Simulation summary

At the mBJ level, GeTiO₃ (space group Pm3̄m) shows a mh* (harmonic average over directions) of 0.514 m₀.
According to PBE, B2 CoAl (at 15 GPa) has an average DOS within approximately ±0.2 eV of the Fermi level of 0.382 states/eV per atom and a mean magnitude of the group velocity on the Fermi surface of 3.383 10⁵ m/s.
At the PET-OMat-S (machine-learned potential) level, Si₂CSn (space group Pmm2) (at 2.5 GPa) shows an atomic volume of 17 Å³/atom.
According to AM05, Ag₃Cu₃In₂ (space group Pmm2) has an atomic volume of 16 Å³/atom.
According to PBEsol, Mn₂FeCo (space group P4/mmm) (+2% uniaxial strain along [001]) has a strain averaged over the two transverse directions of -0.772 %.
According to PET-OMAD-S (machine-learned potential), LiRhSc₂ (space group Fm3̄m) has an aggregate compressional wave velocity VP of 5.042 km s⁻¹, a polycrystalline transverse sound velocity of 2.351 km s⁻¹ and a Debye characteristic temperature from elastic data of 306.8 K.
At the PBE level, TiVO₄ (space group P2₁/c) shows an average DOS within approximately ±0.4 eV of the Fermi level of 0.424 states/eV per atom, a spin polarization P close to the Fermi level of 90.17 % and a maximum local spin moment of 0.756 μB.
According to PET-MAD-S 1.6 (machine-learned potential), Pb₂SSe (space group P4/nmm) has an E_f of -0.7 eV/atom.
According to GFN1-xTB (tight binding), Ni₄GeSi₃ (space group Pm) (+2% biaxial strain in the (001) plane) (remark: doubtful: it relaxed to a cell whose proportions differ from the given one's by over 8%) has an E(ε) − E(0) of 3.731 meV atom⁻¹ and a ⟨σ∥⟩ (tension positive) of 2.255 GPa.
According to SevenNet-l3i5 (machine-learned potential), Y₂ScAlO₆ (space group R3̄) has a C44 of 51.48 GPa, a νH of 0.291, an aggregate compressional wave velocity VP of 6.869 km s⁻¹, a polycrystalline transverse sound velocity of 3.728 km s⁻¹ and a Debye characteristic temperature from elastic data of 545.8 K.
At the HSEsol level, HfPdS₄ (space group P2/m) shows a theoretical energy gap of 0.6 eV.
According to r²SCAN, CuCrTiS4 (space group Imma) (+1% biaxial strain in the (100) plane, other dimensions held) has a magnetization M of 0.4 μB/atom.